Computed values

| formula | symmetry | case | functional | remark | surface formation energy [J/m2] |
|---|---|---|---|---|---|
| Bi3CuO6 (bismuth copper oxide) | P2/m, monoclinic | (10-1)-oriented surface | r²SCAN+U+rVV10 | may be polar | 0.9 |